## Ba₂NbSnO₆ (barium niobium tin oxide) in #123, (110) biaxial strain, ε = -0.8%
PBE results
atomic volume: 15 Å³ per atom